DFT results

Compound  Symmetry  System  Theory  Mean outward relaxation of the nearest neighbours around the defect [Å]  Maximum atomic displacement in the host lattice [Å]
V6WGe  Pm-3  neutral V-on-Ge antisite, 32-atom cell  DFT-r2SCAN  -0.004  0.017